Calculated properties

Compound & Space group & System & Method & Average distance between the defect P atom and 4 neighboring O atoms [Å] \\
\hline
alpha-quartz SiO2 & P3221 & Ga on Si's site next to P on Si's site, charge 0, C1 symmetry & HSE06 at r2SCAN's lattice & 1.529 \\
HfSiO4 & #141 & P substituting for Si adjacent to Al substituting for Si (P_Si–Al_Si), Cs geometry, charge q = 0 & HSE06 at r2SCAN's lattice & 1.538 \\